With MACE-MPA-0 (machine-learned potential), we obtain for SSeZn2 (space group Cm) (biaxially strained by -0.5% in the (100) plane) an E_strained − E_unstrained of 0.456 meV/atom and a mean in-plane normal stress in the tension-positive convention of -0.674 GPa.